DFT results

When a neutral Cu-on-Au antisite in AuCu3 (P63/mmc) (24-atom cell, Au-rich) is calculated with PET-OMat-S (machine-learned potential), the defect formation energy is 0.41 eV.

We ran OFR2 on the point defect Nb_Ti (next to 4 Bi and 8 Ti) in Ti-Bi compound Ti7Bi (I4/mmm, no. 139) (1 in 28) and found that its density of states within about 0.4 eV of the Fermi level is 1.304 states/eV per atom.

When the point defect F_O (4-fold site) in Rb2Li2ThO4 (rubidium lithium thorium oxide) (C2/m, no. 12) (1 in 16) is calculated with HSE06 (remark: doubtful: it includes the strain energy of another functional's geometry), the substitution energy is 0.78 eV.

We ran HSE06 on the point defect Pb_Sn (site 3 of 4) in Mg-La-Sn compound MgLa2Sn9 (P4/mmm, no. 123) (1 in 18) (remark: doubtful: it includes the strain energy of another functional's geometry) and found that its substitution energy is 0.10 eV.

When the point defect In_Ga in Y-Rh-Ga compound YRhGa (Pnma, no. 62) (1 in 8) is calculated with r2SCAN+SOC, the density of states within about 0.4 eV of the Fermi level is 0.553 states/eV per atom.

When the point defect Ca_Sr in Sr6TaO8 (strontium tantalum oxide) (Fm-3m, no. 225) (1 in 12) is calculated with HSE06, the substitution energy is -0.15 eV.

We ran HSE06 on a (100) slab of Ta-Sn compound TaSn2 (Fddd, no. 70) (4.2 Å film) (remark: doubtful: it includes the strain energy of another functional's geometry) and found that its surface energy is 1.49 J/m2.

We ran AM05 on the point defect W_Hf in Hf-Fe-Al compound HfFe4Al (F-43m, no. 216) (1 in 4) (remark: doubtful: it includes the strain energy of another functional's geometry) and found that its substitution energy is 1.38 eV.

When FeCoRh2As4 (iron cobalt rhodium arsenide) (Cc, no. 9) is calculated with r2SCAN, the energy of formation is -0.28 eV/atom.

We ran LDA on the point defect Ga_B in a sheet of AgBSe2 (1 in 8) (remark: doubtful: it includes the strain energy of another functional's geometry) and found that its substitution energy is -0.81 eV.

We ran HSE06 on a (311) slab of L12 FePd3 (5.8 Å film) (remark: doubtful: the cells may be in different spin or electronic states, so their differences needn't come from the stated change) and found that its density of states within about 0.2 eV of the Fermi level is 0.378 states/eV per atom, its spin polarisation near the Fermi level is -34.20 % and its largest spin moment on one atom is 3.886 μB.

We ran SOGGA11 on K2AgAs (potassium silver arsenide) (Cmcm, no. 63) and found that its calculated widest gap near the Fermi level is 1.350 eV and its calculated gap between filled and empty levels is 1.350 eV.